Within harmonic transition-state theory on r²SCAN+rVV10//rev-vdW-DF2, the reaction CH3NHCH2CH* → CH3NCH2CH* + H* on Ni/Si-terminated NiSi(111) (remark: the same calculation in rev-vdW-DF2 missed its lab check on barriers; the surface itself rearranges; the barrier may be far too high, as the path may not begin at the reactant's lowest pose) is found to have a log10 of the forward rate coefficient in s⁻¹ at 200 °C of 3.8, a log10 of the forward rate coefficient in s⁻¹ at 300 °C of 5.5, a log10 of the forward rate coefficient in s⁻¹ at 400 °C of 6.6 and a log₁₀(k_−1/s⁻¹), reverse step, per site with θ = 1 for each reacting adsorbate, T = 300 °C of -0.7.
the reaction CH3CH(CH)OH* → CH3C(CH)OH* + H* on Rh(111) was studied in harmonic transition-state theory on optB88-vdW//rev-vdW-DF2 (remark: the same calculation in rev-vdW-DF2 missed its lab check on barriers), where its log10 of the forward rate coefficient in s⁻¹ at 200 °C equals 9.0, its log10 of the forward rate coefficient in s⁻¹ at 300 °C equals 9.8, its log10 of the forward rate coefficient in s⁻¹ at 400 °C equals 10.4 and its log₁₀(k_−1/s⁻¹), reverse step, per site with θ = 1 for each reacting adsorbate, T = 300 °C equals 6.9.
Within harmonic transition-state theory on RPBE//rev-vdW-DF2, the dissociation step *CH3OH → *CH3 + *OH on the (10-15) facet of Ru (remark: a lower path, on which other bonds change too, may exist) is found to have a log10 of the forward rate coefficient in s⁻¹ at 200 °C of 0.2, a log10 of the forward rate coefficient in s⁻¹ at 300 °C of 2.4, a log10 of the forward rate coefficient in s⁻¹ at 400 °C of 3.9, a log₁₀(k_−1/s⁻¹), reverse step, per site with θ = 1 for each reacting adsorbate, T = 300 °C of -9.6 and a log10 of the reaction probability per incident gas molecule at 300 °C of -10.6.
the reaction Ru(acac)2(CO)* → Ru(acac)(CO)* + acac* on Ru/Si-terminated CsCl-type RuSi(110) (acac: acetylacetonate) was studied in harmonic transition-state theory on optB88-vdW//rev-vdW-DF2 (remark: the same calculation in rev-vdW-DF2 missed its lab check on barriers), where its log10 of the forward rate coefficient in s⁻¹ at 200 °C equals 9.6, its log10 of the forward rate coefficient in s⁻¹ at 300 °C equals 10.1, its log10 of the forward rate coefficient in s⁻¹ at 400 °C equals 10.5 and its log₁₀(k_−1/s⁻¹), reverse step, per site with θ = 1 for each reacting adsorbate, T = 300 °C equals 7.5.